DFT results

harmonic transition-state theory on rev-vdW-DF2 run on the reaction CH3C(O)CHC(CH2)O* + O* → CH2C(O)CHC(CH2)O* + OH* on Rh(211) (remark: this method missed its lab check on barriers; the barrier may be too low, as DFT didn't follow the whole path) finished: log10 of the forward rate constant in site⁻¹ s⁻¹ at 200 °C and unit coverages = 3.6, log10 of the forward rate constant in site⁻¹ s⁻¹ at 300 °C and unit coverages = 5.1, log10 of the forward rate constant in site⁻¹ s⁻¹ at 400 °C and unit coverages = 6.2, base-10 logarithm of the per-site reverse rate constant in s⁻¹ at 300 °C and unit coverages = 2.4
harmonic transition-state theory on RPBE//rev-vdW-DF2 run on reaction Ru(dmbd)(CO)3* → Ru(CH3C(CH)C(CH2)CH3)(CO)3* + H* on Ru(10-11), dmbd: 2,3-dimethylbutadiene (remark: it probably has a faster way to split) finished: log10 k_fwd (s⁻¹) at 200 °C = 11.2, log10 k_fwd (s⁻¹) at 300 °C = 11.6, log10 k_fwd (s⁻¹) at 400 °C = 11.9, base-10 logarithm of the per-site reverse rate constant in s⁻¹ at 300 °C and unit coverages = 4.3, log10 of the reactive sticking probability at 300 °C = 0.0
harmonic transition-state theory on rev-vdW-DF2 run on Al–ligand bond cleavage in Al(N(CH3)2)* to give Al* + N(CH3)2* on Mo(111) (remark: this method missed its lab check on barriers) finished: log10 k_fwd (s⁻¹) at 200 °C = 9.3, log10 k_fwd (s⁻¹) at 300 °C = 10.0, log10 k_fwd (s⁻¹) at 400 °C = 10.5, base-10 logarithm of the per-site reverse rate constant in s⁻¹ at 300 °C and unit coverages = 9.0
harmonic transition-state theory on RPBE//rev-vdW-DF2 run on reaction ScCp2* + H* → Sc(Cp)* + CpH* on Al/Sc-terminated Al3Sc(111) (remark: only an estimate, as no saddle converged) finished: log10 of the forward rate constant in site⁻¹ s⁻¹ at 200 °C and unit coverages = -1.3, log10 of the forward rate constant in site⁻¹ s⁻¹ at 300 °C and unit coverages = 1.2, log10 of the forward rate constant in site⁻¹ s⁻¹ at 400 °C and unit coverages = 3.0, base-10 logarithm of the per-site reverse rate constant in s⁻¹ at 300 °C and unit coverages = 7.6
harmonic transition-state theory on RPBE//rev-vdW-DF2 run on Ta(NH3)F2(ads) → Ta(NH2)F2(ads) + H(ads) on ε-TaN(10-11) (N termination) finished: log10 k_fwd (s⁻¹) at 200 °C = 5.5, log10 k_fwd (s⁻¹) at 300 °C = 6.7, log10 k_fwd (s⁻¹) at 400 °C = 7.6, base-10 logarithm of the per-site reverse rate constant in s⁻¹ at 300 °C and unit coverages = -4.6
harmonic transition-state theory on r2SCAN+rVV10//rev-vdW-DF2 run on conversion of adsorbed Ir(CH2CHCH2)3 and adsorbed oxygen into adsorbed Ir(CH2CHCH2)2(CH2CCH2) and adsorbed OH on Ir(211) (remark: the same calculation in rev-vdW-DF2 missed its lab check on barriers; a much lower path may exist) finished: log10 of the forward rate constant in site⁻¹ s⁻¹ at 200 °C and unit coverages = -15.1, log10 of the forward rate constant in site⁻¹ s⁻¹ at 300 °C and unit coverages = -10.2, log10 of the forward rate constant in site⁻¹ s⁻¹ at 400 °C and unit coverages = -6.7, base-10 logarithm of the per-site reverse rate constant in s⁻¹ at 300 °C and unit coverages = -15.5
harmonic transition-state theory on RPBE//rev-vdW-DF2 run on conversion of adsorbed CCHCHCHCO and adsorbed oxygen into adsorbed CCHCCHCO and adsorbed OH on Co(0001) finished: log10 of the forward rate constant in site⁻¹ s⁻¹ at 200 °C and unit coverages = -0.6, log10 of the forward rate constant in site⁻¹ s⁻¹ at 300 °C and unit coverages = 1.8, log10 of the forward rate constant in site⁻¹ s⁻¹ at 400 °C and unit coverages = 3.6, base-10 logarithm of the per-site reverse rate constant in s⁻¹ at 300 °C and unit coverages = 4.6
harmonic transition-state theory on rev-vdW-DF2 run on dissociation of adsorbed SiCl3OH into SiCl2OH* and Cl* on Si-terminated t-WSi2(112) (tetragonal) (remark: this method missed its lab check on barriers) finished: log10 k_fwd (s⁻¹) at 200 °C = 5.7, log10 k_fwd (s⁻¹) at 300 °C = 6.8, log10 k_fwd (s⁻¹) at 400 °C = 7.6, base-10 logarithm of the per-site reverse rate constant in s⁻¹ at 300 °C and unit coverages = -4.3, log10 of the reactive sticking probability at 300 °C = -5.8
harmonic transition-state theory on RPBE//rev-vdW-DF2 run on surface reaction CHCHC_ads → CHC_ads + CH_ads at the Hf/N-terminated (100) surface of HfN (remark: the program warned about an electronic state) finished: log10 k_fwd (s⁻¹) at 200 °C = -6.1, log10 k_fwd (s⁻¹) at 300 °C = -2.7, log10 k_fwd (s⁻¹) at 400 °C = -0.3, base-10 logarithm of the per-site reverse rate constant in s⁻¹ at 300 °C and unit coverages = 4.0
harmonic transition-state theory on rev-vdW-DF2 run on formation of Al(CH3CH(CH2)CH3)2Cl* and NiCl* from Al(CH3CH(CH2)CH3)2* and NiCl2* on the Al/Ni termination of NiAl(110) (remark: this method missed its lab check on barriers; the saddle has no imaginary mode on a rigid slab) finished: log10 of the forward rate constant in site⁻¹ s⁻¹ at 200 °C and unit coverages = 7.7, log10 of the forward rate constant in site⁻¹ s⁻¹ at 300 °C and unit coverages = 8.5, log10 of the forward rate constant in site⁻¹ s⁻¹ at 400 °C and unit coverages = 9.1, base-10 logarithm of the per-site reverse rate constant in s⁻¹ at 300 °C and unit coverages = 9.0